Calculated properties

## niobium monoxide, (110)-oriented slab, thickness: approx. 8 Å
PBE results
vacuum work function: 3.41 eV

## Fe2NiO3 (iron nickel oxide), (001)-oriented slab, thickness: approx. 13 Å
PBE results
vacuum work function: 3.92 eV

## In2SeS, Sb incorporated on the Se sublattice in a sheet, doped with 25% antimony
PBE results
remark: doubtful
vacuum work function: 5.84 eV

## IrCo, (001) film, about 9 Å thick ({311} on the underlying cubic axes)
PBE results
vacuum work function: 5.13 eV